First-principles data

missing O atom with F added, near the boundary of amorphous ZrO2 on amorphous Al2O3, 0.1 Å into the a-Al2O3 from interface 1 | DFT-HSE06 (remark: one site in one model; shallow levels aren't counted) | stable defect charge at EF − EV = 0, with EV that of a-ZrO2: 3 e | q(EF = E_CBM), a-ZrO2: 0.00 e
an O vacancy near the interface of amorphous ZrO2 on amorphous SiO2, 0.3 Å into the amorphous SiO2 from interface 2, at a site bonded to 1 Si + 2 Zr | HISS (remark: one site in one model; shallow levels aren't counted; includes a wider rearrangement of the stack) | stable defect charge at EF − EV = 0, with EV that of a-ZrO2: 2 e | q(EF = E_CBM), a-ZrO2: 0.00 e